Calculated properties

ωB97X-D3(BJ) run on gaseous GaMe2(acac)⁻, doublet, anion of: (acetylacetonato)dimethylgallium finished: Ga Hirshfeld charge = 0.50 e, Hirshfeld charge on each CH3 ligand = -0.28 e, Hirshfeld charge of the acetylacetonate ligand = -0.95 e, Hirshfeld Nα − Nβ for the Ga atom = 0.02, Hirshfeld spin population on each methyl ligand = 0, Hirshfeld spin population on the acetylacetonato ligand = 0.97
rev-vdW-DF2 run on stepped Ru(10-15) slab with one As-for-Ru substitution in its topmost atomic plane (remark: this method missed its lab check on pure metals) finished: formation energy of substitutional As at the Ru site relative to AsH3(g) − 3/2 H2(g) and Ru(s) = -3.21 eV, ΔE_seg (this site minus the equivalent site at 3.9 Å depth) = -3.20 eV
r2SCAN ΔSCF run on amorphous oxide with a metal composition of In:Ga:Zn = 1:3:6, O atom (neighbours Zn at 1.92 Å (which has 3 O), Ga at 1.95 Å (3 O), Zn at 2.03 Å (4 O), In at 2.33 Å (6 O); 2.22 Å from the defect) at an O vacancy holding one H (charge -1; as H on metal; the missing O was bonded to 2 In, 1 Ga and 1 Zn; nearest metals In at 2.0 Å, Zn at 2.0 Å, Ga at 2.5 Å, In at 2.6 Å and Zn at 3.1 Å) (remark: not checked against measurements; a learned potential made the glass; the structure isn't a minimum in HSE06; metals trap two of the electrons, and in HSE06 such forms are almost never as stable as charge +1; includes a lasting rearrangement of the glass; without the cell's charged background, about 0.2 eV higher per unit of positive charge) finished: O 1s XPS binding energy shift vs. the mean over O atoms in the defect-free film = -0.34 eV
r2SCAN ΔSCF on r2SCAN+rVV10 geometries run on Si0.5Ge0.5(100)-2×1 with 1 ML of H (one on every dimer atom), surface Si atom (bonded to H and 2 Si, and to C of the adsorbate; 0.1 Å below the adsorbate-free surface's top heavy atom) beside reacted InMe3 (split into CH3In (on Ge) and 2 × CH3 (on Si)), surface concentration Γ = 0.82 nm⁻² (remark: its lab check passed, but had no case like this; one random arrangement of the alloy; other products may be lower) finished: Si 2p3/2 core-electron binding energy (CEBE) from the adsorbate-free substrate's vacuum level on a scale anchored to one measured line = 104.27 eV, Si 2p3/2 relative binding energy (substrate line set to zero) = 0.32 eV, initial-state part of BE(Si 2p3/2) − BE(substrate Si 2p3/2) = -0.17 eV, final-state contribution to the Si 2p3/2 core-level shift relative to the substrate peak = 0.49 eV
PBEsol at r2SCAN's lattice run on Si2N2O (Cmc21), P on Si's site next to interstitial H, charge 0, C1 symmetry finished: length of the defect's H-P bond = 1.434 Å
r2SCAN ΔSCF on r2SCAN+rVV10 geometries run on α-cristobalite SiO2(101) with 4.9 single silanols per nm², C atom (in C9H23HfN2O; bonded to 3 H and N; 3.9 Å above the adsorbate-free surface's top heavy atom) of the adsorbed product of the step O-Hf(NEtMe)3* + iPrOH → O-Hf(NEtMe)2(OiPr)* + HNEtMe (earlier: Hf(NEtMe)4 binds at O-H and loses NEtMe as HNEtMe), coverage 0.61 per nm² (remark: not checked against measurements; the product may have lower forms) finished: binding-energy offset of the C 1s photoemission line from that of C bonded to one N and 3 H in Hf(NMeEt)4 gas = -0.13 eV, C 1s initial-state shift vs. C bonded to 3 H and N in TEMAHf vapor = 0.25 eV, final-state term ΔE_final of the C 1s binding-energy shift from C with 3 H and one N as nearest neighbours in Hf(NEtMe)4 vapour = -0.38 eV
r2SCAN ΔSCF on r2SCAN+rVV10 geometries run on surface-hydroxylated m-HfO2(001) (7.6 OH_br/nm²), surface Hf atom (bonded to 6 O, and to Cl of the adsorbate; 1.1 Å below the adsorbate-free surface's top heavy atom) beside the adsorbed product of the step O-H* + HfCl4 → O-HfCl3* + HCl, surface concentration Γ = 0.95 nm⁻² (remark: its lab check passed, but had no case like this; the product may have lower forms; less sure for a transition metal in a compound) finished: Hf 4f7/2 relative binding energy (substrate line set to zero) = -0.03 eV, initial-state part of BE(Hf 4f7/2) − BE(substrate Hf 4f7/2) = -0.16 eV, final-state contribution to the Hf 4f7/2 core-level shift relative to the substrate peak = 0.13 eV
r2SCAN run on a-InGaZnO4 (cooling rate 3 K/ps), H atom (neighbours Zn at 1.82 Å (which has 4 O), In at 2.01 Å (5 O), In at 2.37 Å (5 O); nearest O at 2.34 and 2.50 Å) at interstitial H (charge -1; as H on metal; nearest metals Zn at 1.8 Å, In at 2.0 Å, In at 2.4 Å, Ga at 2.7 Å and Ga at 2.7 Å) (remark: such values missed their lab check, which had only other elements; a learned potential made the glass; usually not the lowest form at this charge) finished: ²H quadrupole coupling constant C_Q = 0.036 MHz, electric field gradient asymmetry parameter = 0.24
CCSD(T)//ωB97X-D3(BJ) run on the gas-phase dissociation InHF2 → InHF + F (remark: not checked against measurements) finished: bond strength (BDE, 0 K) = 4.81 eV
r2SCAN+rVV10 run on (La,Ce):HfO2, tetragonal P42/nmc, 12.5% La plus 6.25% Ce cation-site substitution with compensating vacancies on 3.12% of O sites, zero stress, one Hf26La4Ce2O62 special quasirandom structure (SQS) (remark: the tetragonal cell is distorted, and is tetragonal only on average) finished: ECN(La) = 7.3, mean bond length around La = 2.432 Å, ECN(Hf) = 6.6, mean bond length around Hf = 2.135 Å, ECN(Ce) = 7.1, mean bond length around Ce = 2.320 Å
PBEsol on r2SCAN geometries run on In_Ti in a-TiN, average over sites (remark: not checked against measurements; a learned potential made the glass; sites were chosen for an easy hop of the host's atom) finished: binding energy with an adjacent titanium vacancy, positive when binding is favorable = 0.20 eV
rev-vdW-DF2 run on CH2C(O)CHC(CH2)O* → CH2C(O)CHC(CH)O* + H* on Mo(111) finished: transition-state C–H bond length for the bond being broken = 1.63 Å, transition-state imaginary-mode wavenumber with immobile slab atoms, sign dropped = 1079 cm⁻¹, net QTAIM charge on the adsorbate in the transition state = -2.10 e, ΔZPE‡ (forward) = -0.17 eV
r2SCAN + spin-orbit coupling run on Pt5Bi8I3 (platinum bismuth iodide) (C2/m), r2SCAN-optimized geometry with lattice parameters b < c < a (remark: without dispersion, so weakly bound layers or chains may lie too far apart) finished: Fermi velocity averaged over the Fermi surface = 3.92 ×10⁵ m/s
B2GP-PLYP-D3(BJ)//ωB97X-D3(BJ) run on gas-phase dissociative ionization e⁻ + BMe2(OtBu) → BMe(OtBu) + CH3⁺ + 2 e⁻ (remark: not checked against measurements) finished: thermochemical reaction threshold ΔE(0 K) = 13.92 eV
CCSD(T)//ωB97X-D3(BJ) run on the gas-phase dissociation GeH2Cl → GeHCl + H (remark: not checked against measurements) finished: bond strength (BDE, 0 K) = 1.91 eV
PBEsol ΔSCF on HSE06 geometries run on SiO2/4H-SiC (polar faces), added N atom (bonded to 3 C at 1.55 to 1.59 Å; 3.2 Å into the 4H-SiC from the interface at the Si face (0001) of 4H-SiC) at a C vacancy with 3 N in place of 3 Si beside it (charge +3; 3.7 Å into the 4H-SiC from the interface at the Si face (0001) of 4H-SiC) in a stack (remark: atoms' shifts narrowly missed their lab check; one small model of the interface; includes a wider rearrangement of the stack; atoms move off their sites) finished: nitrogen 1s photoelectron binding energy Eb below the 4H-SiC valence-band top, calibrated to one experimental reference line = 399.31 eV